Relaxed structures from a DFT study of interstitial H near the interface of HfSiO4 on Si(001)

They can include metastable forms and reference structures, such as a clean host or a free molecule. Learned potentials proposed many of the starting structures, and made any amorphous part.

A periodic cell (H5Hf19O88Si123, charge -1), relaxed in r2SCAN:
235
Lattice="10.8885 0 0 0 10.8885 0 -1.2979 0.0441 32.6726" pbc="T T T"
O 1.175 3.948 0.05
O 3.567 6.819 0.042
O 9.23 1.44 0.123
Si 0.231 5.243 0.439
Si 4.809 5.784 0.416
Si 5.613 10.261 0.434
Si 8.091 2.513 0.617
Si 7.413 8.666 0.613
Si 10.337 0.361 0.671
Si 2.253 2.9 0.735
Si 2.541 7.933 0.719
Si 6.458 1.26 1.746
Si 9.303 4.204 1.713
Si 6.422 6.893 1.779
Si 3.823 9.549 1.837
Si 3.817 4.169 1.885
Si 9.169 9.589 1.865
Si 1.014 1.433 2.034
Si 1.079 6.744 2.046
Si 5.161 2.704 3.131
Si 7.857 5.508 3.069
Si 2.438 0.014 3.213
Si 10.53 8.191 3.206
Si 7.828 0.045 3.261
Si 10.547 2.868 3.276
Si 5.096 8.17 3.269
Si 2.476 5.445 3.372
Si 6.524 4.114 4.476
Si 9.154 6.841 4.547
Si 3.771 1.409 4.558
Si 9.184 1.451 4.587
Si 1.044 9.549 4.552
Si 6.466 9.559 4.606
Si 1.043 4.126 4.672
Si 3.784 6.853 4.683
Si 5.105 0.05 5.944
Si 10.572 0.056 5.899
Si 7.829 2.799 5.934
Si 5.177 5.452 5.925
Si 10.532 5.515 5.945
Si 7.825 8.192 5.949
Si 2.404 2.731 5.967
Si 2.38 8.223 5.971
Si 1.027 1.382 7.321
Si 6.463 1.433 7.283
Si 3.775 4.123 7.283
Si 9.185 4.145 7.316
Si 6.483 6.827 7.33
Si 1.002 6.869 7.305
Si 3.739 9.591 7.326
Si 9.204 9.582 7.264
Si 7.834 0.06 8.609
Si 2.39 5.496 8.617
Si 2.377 0.042 8.707
Si -0.341 2.768 8.659
Si 5.108 2.776 8.664
Si 7.834 5.484 8.709
Si 5.101 8.208 8.668
Si 10.543 8.233 8.657
Si 3.747 1.435 10.033
Si 9.162 1.403 10.007
Si 1.043 4.143 9.989
Si 3.712 6.849 10.019
Si 9.194 6.881 10.033
Si 6.484 9.602 9.989
Si 6.446 4.122 10.058
Si 1.006 9.556 10.054
Si -0.307 5.508 11.348
Si -0.377 0.043 11.371
Si 5.124 0.068 11.361
Si 7.794 2.729 11.401
Si 2.394 2.814 11.381
Si 5.062 5.503 11.391
Si 2.363 8.19 11.422
Si 7.823 8.254 11.372
Si 9.184 4.152 12.643
Si 0.999 1.429 12.662
Si 6.422 6.91 12.693
Si 3.762 9.6 12.704
Si 6.42 1.39 12.822
Si 3.732 4.154 12.81
Si 1.004 6.824 12.812
Si 9.163 9.598 12.783
Si 7.774 5.488 13.939
Si 2.385 0.093 13.997
Si -0.383 2.763 13.988
Si -0.376 8.212 14.135
Si 5.09 8.267 14.117
Si 5.115 2.828 14.189
Si 2.369 5.483 14.223
Si 7.776 10.897 14.198
Si 9.141 1.48 15.399
Si 6.653 4.111 15.44
Si 9.03 6.848 15.373
Si 1.083 9.608 15.376
Si 3.657 1.436 15.469
Si 0.942 4.03 15.455
Si 3.799 6.882 15.543
Si 6.467 9.492 15.657
Si -0.21 0.213 16.621
Si -0.629 5.32 16.594
Si 5.604 5.849 16.616
Si 2.679 8.563 16.78
Si 4.862 10.81 16.784
Si 1.98 2.428 16.871
Si 7.28 7.535 16.861
Si 8.289 2.945 17.097
O 0.945 1.198 17.33
O 9.161 4.363 17.326
O 3.798 9.674 17.497
O 0.242 6.237 17.631
H 10.008 10.269 17.649
H 7.039 2.939 17.911
H 5.248 5.446 18.002
O 5.358 0.802 18.088
O 9.188 1.954 18.127
O 2.037 8.255 18.268
O 2.357 2.953 18.362
O 7.643 7.523 18.478
Hf 0.604 7.125 19.294
O 3.186 0.619 19.64
Si 4.817 0.978 19.595
O 9.961 8.537 19.804
Hf 3.205 9.388 19.835
O -0.15 0.383 19.926
Hf 8.998 1.662 20.022
Hf 1.563 2.076 19.991
O 9.847 5.857 20.032
O 4.186 7.717 20.017
O 7.585 0.355 20.232
O 5.145 2.418 20.228
O 4.418 5.029 20.249
O 2.013 6.172 20.216
O -0.021 3.261 20.263
Hf 8.276 7.272 20.327
O 1.336 9.081 20.44
O 8.389 3.569 20.453
O 5.258 10.52 20.45
Si -0.14 9.77 20.574
Si 3.562 6.349 20.673
Si 9.752 4.363 20.752
Si 4.306 3.6 20.997
O 2.772 3.145 21.094
O 7.637 8.965 21.247
Si 6.689 10.359 21.384
O 7.095 6.198 21.648
O 1.441 0.945 21.95
O 3.228 9.753 22.057
O -0.564 9.862 22.13
O 9.44 1.643 22.176
O 9.95 4.72 22.331
O 3.627 6.6 22.253
O 9.319 7.355 22.356
O 4.959 3.864 22.497
O 6.992 0.561 22.604
O 5.784 9.236 22.596
Si 2.726 0.272 22.739
O 3.897 1.328 22.945
Si 8.079 1.649 23.138
Si 9.679 6.038 23.238
Hf 7.372 7.994 23.173
Hf -0.118 0.374 23.349
Hf 6.604 5.03 23.311
Hf 4.161 8.19 23.294
O 7.394 3.091 23.378
O 5.759 6.94 23.864
O 2.115 7.981 24.03
O 8.273 5.905 24.079
O 1.921 10.866 24.138
Hf 4.631 2.671 24.192
O 0.07 6.181 24.193
O 8.929 0.955 24.38
O 7.878 9.104 24.664
Si 1.38 6.801 24.882
O 5.756 1.3 25.002
O -0.183 9.999 24.998
O 5.665 4.378 25.168
O 2.475 5.635 25.191
O 4.023 9.18 25.162
O 3.061 3.09 25.328
Hf 1.79 9.407 25.742
Hf 8.894 10.283 25.799
Si 2.564 4.367 26.193
O 1.019 7.644 26.219
Si 5.955 1.089 26.568
Si 4.576 9.261 26.683
O 7.478 0.646 26.928
O 1.103 4.256 26.919
O -1.021 1.157 26.953
O 5.714 8.179 27.08
O 5.074 10.739 27.062
Hf 5.742 4.417 27.199
O 5.673 2.486 27.294
O 1.245 10.597 27.255
O 3.618 4.601 27.436
O 9.003 9.142 27.417
O 3.211 9.08 27.523
O 7.656 4.72 27.731
Si 0.24 0.755 27.823
O 1.156 2.005 28.393
O 5.208 6.147 28.637
Si 5.83 7.65 28.634
Hf 8.437 1.087 28.676
Hf 0.627 4.09 28.765
O 9.595 3.204 28.878
Si 8.497 8.88 28.917
Si 8.675 4.598 28.981
O 7.41 7.666 29.031
O 3.561 0.84 29.061
O -0.894 5.607 29.051
O -0.566 0.294 29.189
O 5.276 3.808 29.528
O 7.866 10.26 29.472
Si 2.333 1.691 29.576
O 1.645 5.714 29.623
O 4.932 8.563 29.599
Hf 3.703 5.045 29.682
Hf 3.367 9.768 29.652
O 7.199 2.07 29.778
O -1.059 8.506 29.828
O 2.432 3.306 29.883
O 1.636 8.769 29.93
O 7.749 4.546 30.323
Si 6.57 3.397 30.415
Hf 0.206 7.017 30.396
O 1.594 0.676 30.612
Hf 0.214 10.105 30.751
O 3.977 5.397 31.575
O 3.849 10.261 31.551
O -0.948 6.114 31.706
O 6.11 3.198 31.942
H 6.536 8.306 31.915
O -1.043 10.81 32.033
O 0.396 8.437 32.057
H 1.656 2.237 32.317

A periodic cell (H5Hf19O88Si123, net moment 1 μB), relaxed in r2SCAN:
235
Lattice="10.8885 0 0 0 10.8885 0 -1.2979 0.0441 32.6726" pbc="T T T"
O 9.255 1.439 0.141
O 1.213 3.945 0.059
O 3.606 6.827 0.078
Si 0.258 5.232 0.445
Si 4.839 5.782 0.426
Si 5.634 10.251 0.423
Si 8.112 2.509 0.63
Si 7.444 8.658 0.604
Si 10.36 0.356 0.682
Si 2.29 2.892 0.734
Si 2.557 7.935 0.715
Si 9.339 4.19 1.724
Si 6.489 1.241 1.753
Si 6.466 6.883 1.779
Si 3.853 9.539 1.84
Si 3.856 4.158 1.889
Si 9.198 9.575 1.867
Si 1.053 1.422 2.034
Si 1.114 6.732 2.05
Si 5.201 2.692 3.135
Si 7.9 5.499 3.076
Si 2.48 0.006 3.216
Si 10.568 8.18 3.207
Si 7.865 0.03 3.264
Si 10.591 2.854 3.279
Si 5.138 8.16 3.264
Si 2.517 5.433 3.371
Si 6.573 4.094 4.48
Si 3.818 1.396 4.561
Si 9.234 1.43 4.584
Si 9.202 6.826 4.551
Si 1.091 9.533 4.552
Si 6.512 9.539 4.605
Si 1.092 4.109 4.672
Si 3.836 6.834 4.678
Si 5.16 0.035 5.942
Si 10.624 0.038 5.903
Si 7.886 2.776 5.936
Si 5.229 5.435 5.928
Si 10.587 5.497 5.947
Si 2.455 2.717 5.971
Si 2.435 8.204 5.968
Si 7.875 8.175 5.953
Si 1.084 1.362 7.32
Si 6.53 1.401 7.285
Si 3.834 4.102 7.285
Si 9.248 4.119 7.312
Si 1.066 6.844 7.302
Si 6.542 6.805 7.33
Si 3.802 9.571 7.317
Si 9.262 9.559 7.266
Si 7.896 0.025 8.63
Si 2.454 5.475 8.628
Si 2.446 0.022 8.7
Si -0.28 2.745 8.669
Si 5.181 2.753 8.658
Si 7.902 5.458 8.704
Si -0.279 8.21 8.655
Si 5.164 8.192 8.669
Si 3.833 1.403 10.018
Si 9.228 1.376 10.016
Si 1.111 4.117 9.998
Si 6.521 4.095 10.05
Si 3.782 6.838 10.017
Si 9.266 6.849 10.023
Si 1.083 9.531 10.039
Si 6.551 9.557 10.013
Si 5.194 0.042 11.379
Si 7.855 2.7 11.417
Si 2.495 2.788 11.373
Si -0.24 5.49 11.362
Si 5.154 5.493 11.379
Si 2.435 8.177 11.43
Si 7.902 8.19 11.398
Si -0.294 10.898 11.367
Si 1.128 1.372 12.629
Si 9.257 4.119 12.647
Si 6.504 6.848 12.74
Si 3.846 9.564 12.718
Si 6.491 1.356 12.844
Si 3.827 4.158 12.777
Si 1.08 6.809 12.813
Si 9.255 9.547 12.765
Si -0.228 2.747 13.933
Si 2.461 0.042 14.036
Si 7.865 5.415 14.034
Si 5.178 8.239 14.143
Si 5.124 2.788 14.197
Si 2.481 5.49 14.207
Si -0.301 8.178 14.168
Si 7.857 10.815 14.184
Si 9.309 1.408 15.255
Si 1.071 4.032 15.398
Si 9.098 6.829 15.426
Si 1.182 9.543 15.415
Si 3.68 1.425 15.494
Si 6.598 4.083 15.533
Si 3.865 6.892 15.554
Si 6.527 9.464 15.682
H 6.529 1.392 16.15
Si -0.132 0.174 16.585
Si -0.51 5.268 16.587
Si 5.458 0.464 16.655
Si 5.624 5.861 16.711
Si 8.332 2.918 16.769
Si 2.007 2.445 16.909
Si 7.326 7.528 16.91
Si 2.778 8.548 16.894
O 9.342 4.155 17.182
O 0.89 1.268 17.309
H 9.977 10.333 17.614
O 0.265 6.083 17.727
O 3.757 9.599 17.701
O 8.221 2.025 18.094
H 5.241 5.477 18.093
O 5.374 0.947 18.207
O 2.004 8.024 18.233
O 2.333 2.981 18.39
O 7.632 7.538 18.512
Hf 0.558 7.129 19.337
O 3.123 0.687 19.689
Si 4.747 1.027 19.671
Hf 3.221 9.406 19.729
O -0.318 0.459 19.835
O 9.914 8.551 19.794
Hf 8.828 1.712 19.968
Hf 1.504 2.11 20.046
O 9.761 5.869 20.036
O 4.103 7.713 20.118
O -0.148 3.26 20.176
O 1.294 9.246 20.249
O 7.509 0.374 20.311
O 5.063 2.458 20.331
O 4.299 5.055 20.288
O 1.888 6.225 20.398
Hf 8.23 7.294 20.398
O 8.287 3.617 20.464
Si -0.203 9.842 20.49
O 5.187 10.538 20.479
Si 9.67 4.377 20.752
Si 3.465 6.369 20.779
O 2.661 3.21 21.147
Si 4.209 3.641 21.066
O 7.587 8.991 21.292
Si 6.601 10.363 21.45
O 7.031 6.224 21.676
O 1.366 0.966 21.918
O 9.317 1.652 22.117
O 3.153 9.764 22.092
O -0.582 9.892 22.06
O 9.91 4.722 22.327
O 3.584 6.567 22.36
O 9.273 7.362 22.375
O 4.864 3.913 22.556
O 5.725 9.254 22.619
Si 2.652 0.29 22.732
O 6.89 0.581 22.656
O 3.806 1.369 22.948
Si 7.997 1.675 23.13
Si 9.632 6.034 23.25
Hf 7.313 8.012 23.218
Hf -0.199 0.389 23.318
Hf 4.079 8.227 23.305
O 7.314 3.116 23.383
Hf 6.525 5.059 23.352
O 5.712 6.973 23.907
O 2.039 8.002 24.037
O 8.224 5.909 24.088
O 1.825 10.913 24.124
Hf 4.558 2.68 24.222
O 0.021 6.173 24.207
O 8.882 0.995 24.36
O 7.808 9.146 24.691
Si 1.318 6.819 24.9
O 5.67 1.301 25.032
O -0.256 10.015 24.966
O 5.61 4.387 25.2
O 2.426 5.671 25.23
O 3.948 9.21 25.172
O 2.998 3.114 25.357
Hf 1.718 9.434 25.725
Hf 8.842 10.33 25.801
Si 2.515 4.396 26.221
O 0.945 7.678 26.223
Si 5.897 1.095 26.595
Si 4.518 9.26 26.689
O 7.435 0.688 26.938
O 1.054 4.283 26.947
O -1.063 1.188 26.958
O 5.642 8.155 27.068
O 5.058 10.717 27.093
Hf 5.703 4.418 27.222
O 1.197 10.624 27.237
O 5.603 2.488 27.324
O 8.972 9.189 27.419
O 3.574 4.617 27.465
O 3.157 9.094 27.539
O 7.622 4.711 27.745
Si 0.201 0.781 27.822
O 1.129 2.019 28.4
Si 5.795 7.651 28.627
Hf 8.401 1.103 28.687
O 5.188 6.141 28.658
Hf 0.594 4.094 28.79
O 9.565 3.212 28.904
Si 8.464 8.901 28.913
Si 8.641 4.604 28.994
O 7.379 7.685 29.006
O 3.537 0.847 29.057
O -0.928 5.618 29.064
O -0.595 0.311 29.192
O 7.835 10.275 29.488
Si 2.311 1.698 29.576
O 5.242 3.805 29.561
O 1.615 5.718 29.65
O 4.903 8.566 29.597
Hf 3.343 9.774 29.641
Hf 3.676 5.047 29.694
O 7.173 2.08 29.803
O -1.092 8.515 29.827
O 2.405 3.309 29.901
O 1.609 8.77 29.923
O 7.718 4.562 30.34
Si 6.545 3.408 30.438
Hf 0.172 7.021 30.384
O 1.578 0.67 30.608
Hf 0.197 10.103 30.732
O 3.986 5.393 31.588
O 3.849 10.267 31.553
O -0.953 6.11 31.721
H 6.576 8.294 31.911
O 6.113 3.204 31.975
O -1.032 10.797 32.047
O 0.405 8.429 32.059
H 1.695 2.228 32.319

A periodic cell (H5Hf19O88Si123, charge +1), relaxed in r2SCAN:
235
Lattice="10.8885 0 0 0 10.8885 0 -1.2979 0.0441 32.6726" pbc="T T T"
O 1.218 3.957 0.045
O 3.599 6.835 0.045
O 9.254 1.456 0.122
Si 0.259 5.237 0.449
Si 4.832 5.792 0.421
Si 5.644 10.271 0.45
Si 8.109 2.522 0.62
Si 7.449 8.676 0.61
Si 10.359 0.376 0.678
Si 2.293 2.901 0.725
Si 2.561 7.94 0.716
Si 9.336 4.204 1.717
Si 6.495 1.262 1.761
Si 6.464 6.897 1.772
Si 3.853 9.55 1.841
Si 3.857 4.168 1.884
Si 9.206 9.594 1.868
Si 1.055 1.438 2.029
Si 1.116 6.742 2.05
Si 5.207 2.714 3.138
Si 7.902 5.518 3.071
Si 2.482 0.024 3.215
Si 10.577 8.2 3.207
Si 7.875 0.051 3.268
Si 10.595 2.873 3.273
Si 5.141 8.174 3.264
Si 2.524 5.449 3.37
Si 6.58 4.117 4.481
Si 9.206 6.847 4.549
Si 3.822 1.413 4.562
Si 9.243 1.453 4.586
Si 1.098 9.553 4.554
Si 6.516 9.559 4.604
Si 1.095 4.128 4.67
Si 3.84 6.852 4.679
Si 5.166 0.054 5.943
Si 10.633 0.064 5.901
Si 7.898 2.802 5.934
Si 5.237 5.459 5.926
Si 10.594 5.521 5.942
Si 7.882 8.199 5.949
Si 2.462 2.74 5.967
Si 2.444 8.227 5.967
Si 1.093 1.388 7.321
Si 6.54 1.427 7.28
Si 3.841 4.127 7.282
Si 9.259 4.147 7.315
Si 6.548 6.831 7.33
Si 1.072 6.87 7.302
Si 3.808 9.591 7.324
Si 9.27 9.587 7.263
Si 7.907 0.056 8.621
Si 5.194 2.781 8.646
Si 2.464 5.503 8.619
Si -0.27 8.243 8.647
Si 2.453 0.05 8.697
Si -0.265 2.775 8.667
Si 7.914 5.492 8.7
Si 5.173 8.211 8.673
Si 3.846 1.435 10.008
Si 9.241 1.406 10.013
Si 6.532 4.126 10.043
Si 1.127 4.152 9.999
Si 3.789 6.853 10.027
Si 9.275 6.891 10.021
Si 1.086 9.565 10.042
Si 6.562 9.591 10.007
Si -0.224 5.537 11.345
Si -0.285 0.046 11.368
Si 5.2 0.07 11.361
Si 7.872 2.74 11.399
Si 2.519 2.819 11.357
Si 5.163 5.504 11.382
Si 2.442 8.209 11.418
Si 7.912 8.238 11.39
Si 1.147 1.418 12.619
Si 9.276 4.164 12.628
Si 6.51 6.886 12.72
Si 3.85 9.6 12.711
Si 6.504 1.39 12.818
Si 3.849 4.158 12.803
Si 1.089 6.852 12.812
Si 9.262 9.591 12.782
Si -0.181 2.822 13.891
Si 2.481 0.09 14.018
Si 7.89 5.482 13.986
Si 5.187 8.275 14.121
Si 5.16 2.768 14.214
Si 2.498 5.523 14.178
Si -0.296 8.219 14.168
Si 7.86 10.891 14.173
Si 9.355 1.483 15.211
Si 1.098 4.092 15.401
Si 9.102 6.866 15.434
Si 1.176 9.618 15.411
Si 3.704 1.42 15.548
Si 6.594 4.175 15.476
Si 3.869 6.915 15.542
Si 6.546 9.516 15.659
Si -0.112 0.268 16.589
Si 8.391 3.107 16.576
Si -0.458 5.354 16.562
Si 5.636 5.92 16.71
Si 2.764 8.573 16.83
Si 4.94 10.792 16.837
Si 2.036 2.51 16.89
Si 7.336 7.578 16.905
O 9.419 4.206 17.229
O 0.867 1.383 17.358
O 3.915 9.643 17.53
H 9.963 10.445 17.61
O 0.315 6.249 17.667
H 7.437 1.505 17.855
O 8.118 2.186 17.98
O 5.567 0.742 18.122
H 5.276 5.502 18.087
O 2.089 8.273 18.296
O 2.409 3.04 18.368
O 7.612 7.575 18.534
Hf 0.596 7.212 19.323
O 2.822 0.48 19.605
Si 5.766 1.015 19.706
O 9.851 8.613 19.795
O -0.305 0.446 19.869
Hf 1.644 2.025 19.943
Hf 3.148 9.469 19.892
O 7.349 0.886 19.99
Hf 9.036 1.891 20.023
O 9.83 5.968 20.03
O 5.196 2.436 20.188
O -0.099 3.276 20.158
O 1.955 6.199 20.236
O 4.152 7.733 20.219
O 4.37 5.017 20.252
O 8.385 3.738 20.393
Hf 8.217 7.346 20.4
O 1.229 9.102 20.414
Si -0.226 9.834 20.546
O 5.268 10.558 20.566
Si 9.786 4.472 20.716
Si 3.507 6.326 20.727
Si 4.307 3.566 20.967
O 2.79 3.087 21.1
O 7.482 9.053 21.369
O 7.034 6.243 21.66
Si 6.337 10.159 21.787
O 1.354 0.943 21.998
O 9.27 1.616 22.035
O 3.143 9.707 22.097
O -0.654 9.899 22.098
O 9.967 4.762 22.306
O 3.494 6.41 22.335
O 9.257 7.376 22.408
O 6.885 0.577 22.549
O 4.93 3.805 22.49
Si 2.645 0.243 22.765
O 5.607 9.187 22.858
O 3.846 1.262 22.975
Si 8 1.642 23.103
O 7.398 3.109 23.311
Hf 6.504 4.98 23.323
Si 9.621 6.033 23.261
Hf 7.306 7.893 23.301
Hf 3.941 8.036 23.34
Hf -0.164 0.336 23.376
O 5.654 6.861 23.89
O 1.947 7.928 24.018
O 8.188 5.901 24.068
Hf 4.519 2.659 24.205
O 1.849 10.823 24.166
O 8.881 0.945 24.307
O -0.055 6.135 24.293
O 7.787 9.117 24.69
O 5.776 1.366 24.949
Si 1.274 6.759 24.938
O -0.262 9.963 24.987
O 5.608 4.337 25.146
O 2.409 5.622 25.199
O 3.884 9.026 25.193
O 2.964 3.071 25.343
Hf 1.725 9.373 25.797
Hf 8.839 10.285 25.832
Si 2.499 4.358 26.216
O 0.964 7.613 26.275
Si 5.911 1.09 26.52
Si 4.505 9.226 26.684
O 7.417 0.632 26.925
O 9.808 1.137 26.938
O 1.042 4.268 26.94
O 4.987 10.737 26.898
O 5.668 8.182 27.091
Hf 5.694 4.397 27.22
O 5.6 2.465 27.274
O 1.15 10.568 27.263
O 3.576 4.593 27.431
O 8.959 9.123 27.41
O 3.155 9.1 27.554
O 7.611 4.698 27.724
Si 0.179 0.758 27.831
O 1.127 1.995 28.367
O 5.163 6.139 28.632
Si 5.788 7.642 28.645
Hf 8.375 1.085 28.691
Hf 0.584 4.076 28.791
O 9.551 3.189 28.875
Si 8.458 8.864 28.922
O 3.556 0.825 29.02
Si 8.638 4.589 28.976
O 7.373 7.65 29.025
O -0.929 5.595 29.051
O -0.623 0.317 29.201
Si 2.325 1.674 29.535
O 5.249 3.803 29.513
O 7.819 10.246 29.46
O 1.612 5.695 29.639
O 4.895 8.56 29.606
Hf 3.665 5.037 29.698
Hf 3.337 9.778 29.698
O 7.146 2.063 29.788
O -1.089 8.504 29.823
O 2.41 3.285 29.866
O 1.612 8.749 29.937
O 7.714 4.545 30.317
Si 6.534 3.401 30.424
Hf 0.185 7.014 30.402
O 1.6 0.629 30.557
Hf 0.186 10.091 30.74
O 3.978 5.387 31.575
O 3.862 10.287 31.57
O -0.955 6.109 31.713
H 6.573 8.327 31.91
O 6.098 3.205 31.957
O -1.033 10.818 32.035
O 0.391 8.434 32.062
H 1.69 2.238 32.3

A periodic cell (H5Hf19O88Si123, charge -1), relaxed in r2SCAN:
235
Lattice="10.8885 0 0 0 10.8885 0 -1.2979 0.0441 32.6726" pbc="T T T"
O 1.189 3.89 0.022
O 9.221 1.366 0.116
O 3.573 6.764 0.072
Si 0.249 5.183 0.433
Si 4.815 5.734 0.448
Si 5.631 10.202 0.447
Si 8.097 2.448 0.626
Si 7.416 8.581 0.594
Si 10.335 0.294 0.669
Si 2.256 2.83 0.712
Si 2.546 7.886 0.728
Si 9.33 4.122 1.711
Si 6.48 1.176 1.756
Si 6.445 6.814 1.786
Si 3.848 9.472 1.846
Si 9.181 9.493 1.837
Si 3.831 4.079 1.869
Si 1.028 1.355 2.017
Si 1.1 6.663 2.045
Si 5.167 2.607 3.12
Si 7.873 5.408 3.06
Si 10.535 8.093 3.187
Si 2.446 10.815 3.196
Si 7.85 10.827 3.246
Si 10.566 2.774 3.265
Si 5.115 8.077 3.265
Si 2.492 5.343 3.355
Si 3.788 1.298 4.543
Si 6.546 3.997 4.458
Si 9.176 6.729 4.53
Si 1.062 9.438 4.522
Si 9.216 1.333 4.562
Si 6.497 9.445 4.589
Si 1.071 4.015 4.655
Si 3.813 6.733 4.66
Si 2.423 2.611 5.947
Si 7.854 2.664 5.903
Si 5.198 5.324 5.901
Si 10.555 5.391 5.917
Si 2.399 8.095 5.927
Si 7.845 8.065 5.929
Si 5.125 10.809 5.91
Si 10.594 10.818 5.873
Si 6.496 1.28 7.242
Si 9.236 9.442 7.234
Si 1.057 1.24 7.288
Si 3.806 3.986 7.257
Si 9.221 3.999 7.275
Si 1.039 6.732 7.264
Si 6.514 6.683 7.301
Si 3.769 9.441 7.278
Si -0.316 2.614 8.623
Si 5.146 2.615 8.61
Si 2.416 5.354 8.583
Si 5.116 8.047 8.627
Si -0.309 8.082 8.61
Si 2.414 10.774 8.65
Si 7.85 10.783 8.576
Si 7.869 5.323 8.661
Si 1.081 3.982 9.944
Si 9.182 1.24 9.958
Si 3.799 1.258 9.966
Si 6.493 3.939 9.999
Si 3.749 6.681 9.995
Si 9.241 6.709 9.97
Si 1.056 9.394 9.992
Si 6.5 9.418 9.951
Si 2.458 2.637 11.296
Si -0.282 5.33 11.3
Si 5.109 5.288 11.331
Si 7.844 8.037 11.302
Si -0.34 10.759 11.28
Si 5.151 10.78 11.319
Si 7.815 2.547 11.368
Si 2.398 8.032 11.38
Si 1.049 1.262 12.539
Si 9.218 3.957 12.605
Si 6.485 6.649 12.64
Si 9.2 9.393 12.648
Si 1.056 6.627 12.74
Si 3.799 9.432 12.672
Si 6.46 1.182 12.794
Si 3.816 3.912 12.755
Si -0.277 2.604 13.894
Si 2.375 10.839 13.913
Si 7.816 5.237 13.971
Si -0.402 7.989 14.002
Si 5.171 8.039 14
Si 2.463 5.271 14.104
Si 7.86 10.671 14.093
Si 5.118 2.54 14.22
Si 9.253 1.273 15.244
Si 1.034 9.393 15.166
Si 9.091 6.633 15.346
Si 1.03 3.9 15.36
Si 3.85 6.678 15.396
Si 3.57 1.245 15.504
Si 6.563 3.924 15.516
Si 6.644 9.167 15.504
Si -0.49 5.168 16.542
Si 2.678 8.398 16.466
O 5.784 10.105 16.542
Si -0.164 10.881 16.491
Si 8.321 2.832 16.741
Si 5.604 5.737 16.663
Si 4.167 10.236 16.739
Si 1.924 2.308 16.845
Si 7.385 7.343 16.845
O 0.884 1.067 17.171
O 9.354 4.053 17.15
H 10.005 10.152 17.57
O 0.232 6.033 17.696
O 2.006 8.13 17.938
H 5.177 5.361 18.036
O 8.159 2.013 18.113
O 2.188 2.877 18.342
O 3.891 10.309 18.319
H 5.281 1.489 18.464
O 7.706 7.512 18.454
Hf 0.657 7.294 19.119
Si 4.789 1.357 19.828
O 9.998 8.694 19.757
O -0.251 0.633 19.854
Hf 8.893 1.879 19.963
O 9.802 6.03 20.04
O 3.186 1.049 20.102
O 4.147 7.954 20.103
Hf 3.359 9.742 20.102
Hf 1.551 2.34 20.172
O -0.149 3.428 20.216
O 1.388 9.437 20.169
O 1.952 6.425 20.25
Hf 8.314 7.445 20.347
O 7.61 0.533 20.376
O 4.394 5.311 20.355
O 8.3 3.77 20.462
Si -0.119 9.993 20.451
O 5.156 2.751 20.563
O 5.275 10.838 20.6
Si 3.49 6.612 20.736
Si 9.673 4.553 20.757
O 2.677 3.556 21.189
Si 4.241 3.935 21.19
O 7.632 9.133 21.28
Si 6.691 10.532 21.48
O 7.118 6.371 21.699
O -0.468 10.039 22.035
O 1.378 1.217 22.07
O 9.355 1.804 22.168
O 9.891 4.88 22.343
O 3.512 6.831 22.324
O 3.185 10.01 22.252
O 9.33 7.538 22.387
O 5.759 9.372 22.612
O 6.968 0.677 22.734
O 4.85 4.209 22.697
Si 2.679 0.554 22.872
O 3.838 1.624 23.034
Si 8.043 1.807 23.179
Hf 7.368 8.147 23.188
Hf -0.175 0.517 23.344
Si 9.679 6.207 23.255
O 7.288 3.221 23.433
Hf 6.606 5.221 23.373
Hf 4.148 8.363 23.371
O 5.743 7.096 23.9
O 8.285 6.098 24.125
O 2.096 8.14 24.11
O 1.857 0.225 24.248
O 0.086 6.303 24.194
Hf 4.69 2.86 24.31
O 8.929 1.137 24.416
O 7.841 9.271 24.684
Si 1.355 6.944 24.938
O -0.223 10.113 24.984
O 5.703 1.36 25.064
O 4.003 9.35 25.217
O 5.716 4.553 25.276
O 2.453 5.792 25.285
O 3.093 3.251 25.407
Hf 1.753 9.546 25.764
Hf 8.877 10.432 25.816
Si 2.556 4.509 26.264
O 0.952 7.792 26.257
Si 5.927 1.175 26.627
Si 4.564 9.347 26.735
O 7.473 0.795 26.968
O -1.023 1.252 27.003
O 1.093 4.348 26.979
O 5.666 8.212 27.093
O 5.127 10.786 27.163
O 5.595 2.58 27.321
Hf 5.745 4.513 27.283
O 1.212 10.651 27.331
O 8.988 9.276 27.43
O 3.601 4.733 27.516
O 3.195 9.169 27.565
O 7.664 4.752 27.802
Si 0.225 0.831 27.879
O 1.166 2.068 28.427
Hf 8.43 1.149 28.725
O 5.232 6.211 28.716
Si 5.828 7.721 28.656
Hf 0.625 4.133 28.819
Si 8.497 8.957 28.924
O 9.596 3.24 28.964
O 7.415 7.74 29.016
O 3.594 0.91 29.086
Si 8.671 4.629 29.055
O -0.904 5.646 29.093
O -0.573 0.369 29.245
O 7.862 10.318 29.518
Si 2.353 1.742 29.597
O 5.266 3.862 29.576
O 4.94 8.646 29.616
Hf 3.697 5.1 29.72
O 1.637 5.753 29.678
Hf 3.358 9.831 29.666
O 7.171 2.12 29.801
O -1.054 8.548 29.821
O 2.434 3.35 29.933
O 1.644 8.782 29.952
O 7.739 4.579 30.396
Hf 0.187 7.038 30.415
Si 6.55 3.435 30.464
O 1.628 0.669 30.592
Hf 0.232 10.11 30.742
O 4.009 5.386 31.614
O 3.85 10.275 31.576
O -0.944 6.092 31.725
H 6.527 8.21 31.897
O 6.097 3.179 31.986
O -1.028 10.769 32.039
O 0.406 8.42 32.074
H 1.657 2.164 32.298
